First-principles data

compound & symmetry & functional & result \\
\hline
monoclinic Th$_3$As$_2$N$_2$ & C2/m & r²SCAN & ⟨V$_{Bader}$⟩(Th) 21.3 Å³; ⟨V$_{Bader}$⟩(As) 32.6 Å³; ⟨V$_{Bader}$⟩(N) 14.5 Å³ \\
tetragonal Pd$_5$HgSe & P4/mmm & r²SCAN & interband contribution to ε$_2$ at 0.5 eV 31; interband contribution to ε$_2$ at 0.75 eV 65; interband contribution to ε$_2$ at 1 eV 62; interband contribution to ε$_2$ at 1.25 eV 43; interband contribution to ε$_2$ at 1.5 eV 36; interband contribution to ε$_2$ at 2 eV 22 \\